Computed values

formula & system & functional & remark & result \\
\hline
Ag at the Σ3 (111)[1-10] symmetric tilt grain boundary in bcc Mo & one solute atom per 0.69 nm² & RPBE & only its sign in r2SCAN was checked against measurements & change in Griffith work of interfacial separation per solute atom (Rice-Wang, negative if embrittling), solute kept at the site where cleavage finds it -0.97 eV \\
Co at the [1-210](10-12) STGB in hcp Ru (tilt axis [1-210], boundary plane (10-12)) & solute coverage of one atom per 0.69 nm² & r²SCAN & only its sign was checked against measurements & change in Griffith work of interfacial separation per solute atom (Rice-Wang, negative if embrittling), solute kept at the site where cleavage finds it 0.12 eV; W_sep(segregated) − W_sep(clean), as-cleaved solute position 0.03 J/m^2 \\
N at the coincidence interface of Ir(111) with bcc Ta(110) & one solute atom per 0.77 nm², matched at 6:5 surface cells, rotated by 19.5°, Ta strained by 0.8% and -1.3% & PBEsol & the same calculation in r2SCAN missed its lab check; an idealized interface, with no sites tried inside the Ta; the conductor would break within itself first & change in ideal work of separation per segregant atom, Rice-Wang thermodynamic model, segregant on the Ir fracture surface (negative if embrittling) 1.64 eV \\
MnP-type NiSi with Mn substituted on Ni sites at the (101) twin boundary & solute coverage of one atom per 1.01 nm² & RPBE & not checked against measurements; the fracture surfaces are metastable & change in Griffith work of interfacial separation per solute atom (Rice-Wang, negative if embrittling), solute kept at the site where cleavage finds it -0.48 eV \\
fcc Ir Σ11 (113)[1-10] symmetric tilt grain boundary containing P solute & solute coverage of one atom per 0.86 nm² & r²SCAN & only its sign was checked against measurements & Rice-Wang change in work of separation per solute atom, solute at its most stable site on either fracture surface (negative if embrittling) -3.03 eV; areal change in separation energy caused by the solute, for the most favorable site on either fracture surface -0.57 J/m^2 \\
Nb segregated to the coincidence interface between Mo(001) and TiN(001) & one solute per 0.79 nm² of interface, lattice-matched at 8:9 surface cells with a 45° twist, mismatch strain of -0.7% and -0.7% taken up by TiN & PBEsol & the same calculation in r2SCAN missed its lab check; an idealized interface, with no sites tried inside the TiN & change in ideal work of separation per segregant atom, Rice-Wang thermodynamic model, segregant on the Mo fracture surface (negative if embrittling) 0.34 eV \\
Ti segregant at the coincidence interface between Rh(111) and β-Si3N4(0001) & one solute per 1.56 nm² of interface, lattice-matched at 25:3 surface cells with a 30° twist, mismatch strain of 2% and 2% taken up by Si3N4 & RPBE & the same calculation in r2SCAN missed its lab check; an idealized interface, with no sites tried inside the Si3N4 & change in ideal work of separation per segregant atom, Rice-Wang thermodynamic model, segregant on the Rh fracture surface (negative if embrittling) 0.12 eV \\
Al at the Σ5 symmetric tilt grain boundary on the (310) plane with [001] tilt axis in fcc Cu & solute coverage of one atom per 0.81 nm² & r²SCAN & only its sign was checked against measurements & change in Griffith work of interfacial separation per solute atom (Rice-Wang, negative if embrittling), solute kept at the site where cleavage finds it 0.16 eV; W_sep(segregated) − W_sep(clean), as-cleaved solute position 0.03 J/m^2 \\